Relaxed structures from a DFT study of these cases:
- the sublimation Al2(C6H14NO)2(Me)4(s) → Al2(C6H14NO)2(Me)4(g) (C6H14NO has SMILES CC(C)N([O-])C(C)C); molecular crystal
- the sublimation 1/2 Al2(C6H14NO)2(Me)4(s) → AlC8H20NO(g) (C6H14NO has SMILES CC(C)N([O-])C(C)C); molecular crystal
- gaseous Al2(C6H14NO)2(Me)4 in the saturated vapor over solid Al2(C6H14NO)2(Me)4 (C6H14NO has SMILES CC(C)N([O-])C(C)C); molecular crystal
- gaseous AlC8H20NO in the saturated vapor over solid Al2(C6H14NO)2(Me)4 (C6H14NO has SMILES CC(C)N([O-])C(C)C); molecular crystal
- gaseous Al2(C6H14NO)2(Me)4 (C6H14NO has SMILES CC(C)N([O-])C(C)C)
- gaseous AlC8H20NO, the monomer of Al2(C6H14NO)2(Me)4 (C6H14NO has SMILES CC(C)N([O-])C(C)C)

They can include metastable forms, forms that only their symmetry keeps from distorting, and reference structures, such as a clean host or a free molecule. Many lattices were held, and may come from another functional.

The crystal (AlC8H20NO), relaxed in rev-vdW-DF2 with the lattice free:
{"group": "P-1", "cell": {"a": 7.883, "b": 8.155, "c": 9.387, "alpha": 67.11, "beta": 84.94, "gamma": 69.74}, "sites": [["Al", "2i", 0.3431, 0.0173, 0.597], ["C", "2i", 0.1366, 0.4166, 0.2308], ["C", "2i", 0.1936, 0.9398, 0.1127], ["C", "2i", 0.2089, 0.2644, 0.1634], ["C", "2i", 0.209, 0.2511, 0.6319], ["C", "2i", 0.2502, 0.8067, 0.703], ["C", "2i", 0.3274, 0.9154, 0.2341], ["C", "2i", 0.3555, 0.7263, 0.3688], ["C", "2i", 0.3566, 0.3012, 0.0504], ["H", "2i", 0.0292, 0.3919, 0.3108], ["H", "2i", 0.0575, 0.9579, 0.1583], ["H", "2i", 0.0633, 0.2947, 0.6019], ["H", "2i", 0.0791, 0.5562, 0.1364], ["H", "2i", 0.094, 0.27, 0.1003], ["H", "2i", 0.1196, 0.8389, 0.6453], ["H", "2i", 0.1848, 0.06, 0.0028], ["H", "2i", 0.219, 0.2275, 0.7556], ["H", "2i", 0.2211, 0.793, 0.8238], ["H", "2i", 0.2248, 0.7185, 0.4178], ["H", "2i", 0.2376, 0.8107, 0.0874], ["H", "2i", 0.2451, 0.4222, 0.293], ["H", "2i", 0.2512, 0.3742, 0.5659], ["H", "2i", 0.3, 0.4396, 0.9546], ["H", "2i", 0.3398, 0.6669, 0.7067], ["H", "2i", 0.4103, 0.1942, 0.9988], ["H", "2i", 0.4159, 0.6107, 0.3269], ["H", "2i", 0.4466, 0.7034, 0.4616], ["H", "2i", 0.4595, 0.9146, 0.1814], ["H", "2i", 0.4701, 0.3054, 0.1078], ["N", "2i", 0.2575, 0.073, 0.2889], ["O", "2i", 0.4009, 0.0533, 0.3917]]}

A free molecule (2 Al, 16 C, 40 H, 2 N and 2 O atoms), relaxed in rev-vdW-DF2:
62
pbc="F F F"
H -1.512 -0.324 3.121
H -2.329 1.206 3.544
H -3.16 -0.346 3.771
H -2.399 -1.747 1.145
H -3.72 -1.108 0.131
H -4.053 -1.663 1.796
H -4.064 3.041 0.721
H -3.115 4.217 1.663
H -3.748 2.764 2.46
H -0.43 2.736 -0.353
H -1.083 4.229 0.35
H -2.037 3.316 -0.857
H 1.512 0.324 -3.121
H 2.329 -1.206 -3.544
H 3.16 0.346 -3.771
H 2.399 1.747 -1.145
H 3.72 1.108 -0.131
H 4.053 1.663 -1.796
H 4.064 -3.041 -0.721
H 3.115 -4.217 -1.663
H 3.748 -2.764 -2.46
H 0.43 -2.736 0.353
H 1.083 -4.229 -0.35
H 2.037 -3.316 0.857
H -4.036 0.773 1.731
H -1.329 2.437 2.005
H 4.036 -0.773 -1.731
H 1.329 -2.437 -2.005
H -2.573 -1.822 -2.019
H -1.495 -2.746 -0.956
H -1.026 -2.402 -2.633
H -0.176 1.992 -2.597
H -1.895 1.562 -2.63
H -0.757 0.699 -3.672
H 2.573 1.822 2.019
H 1.495 2.746 0.956
H 1.026 2.402 2.633
H 0.176 -1.992 2.597
H 1.895 -1.562 2.63
H 0.757 -0.699 3.672
N -2.302 1.056 0.704
N 2.302 -1.056 -0.704
O -1.015 0.377 0.464
O 1.015 -0.377 -0.464
C -2.475 0.205 3.109
C -3.321 -1.149 1.155
C -3.317 3.145 1.525
C -1.348 3.222 -0.004
C 2.475 -0.205 -3.109
C 3.321 1.149 -1.155
C 3.317 -3.145 -1.525
C 1.348 -3.222 0.004
C -3.064 0.254 1.695
C -2.012 2.445 1.13
C 3.064 -0.254 -1.695
C 2.012 -2.445 -1.13
C -1.516 -1.974 -1.74
C -0.874 1.142 -2.667
C 1.516 1.974 1.74
C 0.874 -1.142 2.667
Al -0.696 -0.243 -1.276
Al 0.696 0.243 1.276

A free molecule (2 Al, 16 C, 40 H, 2 N and 2 O atoms), relaxed in rev-vdW-DF2:
62
pbc="F F F"
H -1.444 1.264 2.899
H -0.229 2.188 3.823
H -1.851 2.857 3.558
H -1.461 3.584 -0.11
H -2.552 3.755 1.294
H -2.247 2.146 0.596
H 2.223 4.255 1.812
H 3.123 3.353 3.056
H 1.433 3.803 3.352
H 2.662 0.687 0.577
H 3.772 1.424 1.75
H 3.2 2.368 0.343
H 1.443 -1.287 -2.902
H 0.208 -2.187 -3.824
H 1.82 -2.884 -3.57
H 2.241 -2.189 -0.607
H 1.435 -3.616 0.098
H 2.518 -3.801 -1.31
H -2.266 -4.225 -1.806
H -3.161 -3.307 -3.041
H -1.48 -3.781 -3.35
H -2.643 -0.653 -0.56
H -3.772 -1.371 -1.728
H -3.205 -2.327 -0.326
H -0.236 3.961 2.023
H 1.527 1.399 2.735
H 0.195 -3.968 -2.031
H -1.532 -1.378 -2.727
H -1.294 2.547 -2.414
H -2.409 1.333 -1.759
H -1.492 1.004 -3.243
H 2.704 0.483 -1.79
H 2.154 2.163 -1.91
H 1.784 1.027 -3.211
H 1.346 -2.539 2.406
H 2.445 -1.327 1.72
H 1.554 -0.987 3.217
H -2.676 -0.519 1.816
H -2.105 -2.194 1.918
H -1.736 -1.063 3.225
N 0.544 2.331 1.088
N -0.554 -2.328 -1.088
O 0.116 1.008 0.596
O -0.103 -1.012 -0.597
C -1.046 2.27 3.09
C -1.785 3.116 0.831
C 2.139 3.469 2.58
C 2.909 1.62 1.096
C 1.027 -2.285 -3.096
C 1.763 -3.151 -0.843
C -2.175 -3.439 -2.572
C -2.908 -1.581 -1.079
C -0.61 2.951 1.789
C 1.744 2.137 1.934
C 0.587 -2.964 -1.795
C -1.756 -2.114 -1.926
C -1.428 1.465 -2.241
C 1.863 1.118 -2.114
C 1.474 -1.458 2.221
C -1.825 -1.146 2.127
Al 0.125 0.751 -1.261
Al -0.098 -0.758 1.26

A free molecule (1 Al, 8 C, 20 H, 1 N and 1 O atoms), relaxed in rev-vdW-DF2:
31
pbc="F F F"
H -3.328 -1.146 -0.264
H -2.715 -1.961 1.189
H -2.855 -2.844 -0.348
H 0.581 -2.661 -2.315
H -0.032 -1.144 -2.987
H -1.13 -2.512 -2.756
H 0.619 -0.037 3.015
H 1.773 1.119 2.315
H 0.435 1.715 3.325
H -1.794 -0.136 2.204
H -2.339 0.951 0.897
H -1.957 1.608 2.508
H 0.398 1.103 -2.373
H 1.696 2.28 -2.041
H 0.128 2.432 -1.217
H 2.774 -0.848 -0.171
H 3.271 0.344 -1.408
H 1.993 -0.839 -1.771
H -0.127 2.108 0.942
H 1.93 1.45 0.272
O 0.528 -1.154 0.77
N 0.225 0.194 0.236
Al -0.753 -1.413 -0.47
C -2.581 -1.873 0.1
C -0.281 -1.972 -2.304
C 0.715 0.963 2.573
C -1.662 0.859 1.758
C 0.872 1.71 -1.587
C 2.416 -0.203 -0.983
C -0.211 1.09 1.362
C 1.409 0.817 -0.469

A free molecule (1 Al, 8 C, 20 H, 1 N and 1 O atoms), relaxed in rev-vdW-DF2:
31
pbc="F F F"
H -3.278 -2.214 -1.086
H -1.679 -2.918 -1.33
H -2.132 -1.421 -2.181
H -1.887 -0.968 2.914
H -0.717 -2.204 2.417
H -2.446 -2.491 2.194
H -1.091 0.826 -2.481
H -0.577 2.34 -1.71
H 0.383 1.655 -3.055
H 1.794 -1.25 -1.118
H 1.788 -0.452 -2.71
H 0.336 -1.317 -2.143
H 1.555 2.669 0.601
H 1.195 2.614 2.337
H -0.142 2.775 1.166
H 1.876 -1.044 1.446
H 2.475 0.318 2.426
H 2.733 0.32 0.671
H 1.53 1.248 -0.945
H 0.035 0.484 2.151
O -1.417 0.857 0.162
N -0.043 0.302 0.1
Al -1.569 -0.933 0.328
C -2.213 -1.958 -1.223
C -1.666 -1.715 2.133
C -0.215 1.409 -2.164
C 1.174 -0.679 -1.824
C 0.832 2.302 1.347
C 2.018 0.047 1.463
C 0.661 0.619 -1.2
C 0.688 0.781 1.315
